DFT results

[a learned potential, Reuss's bound at 300 K, on a structure that the potential relaxed and DFT didn't] Li3Au2In3 (R3m): Reuss-averaged bulk modulus B_R at 300 K (ML potential) = 62.9 GPa
[a learned potential, Reuss's bound at 300 K, on a structure that the potential relaxed and DFT didn't] La2MgNiO6 (R-3): Reuss-averaged bulk modulus B_R at 300 K (ML potential) = 162.1 GPa
[a learned potential, Reuss's bound at 300 K, on a structure that the potential relaxed and DFT didn't] KAg2Cl3 (Immm): Reuss-averaged bulk modulus B_R at 300 K (ML potential) = 22.0 GPa
[a learned potential, Reuss's bound at 300 K, on a structure that the potential relaxed and DFT didn't] Ba2MnTe3 (Pnma): Reuss-averaged bulk modulus B_R at 300 K (ML potential) = 32.3 GPa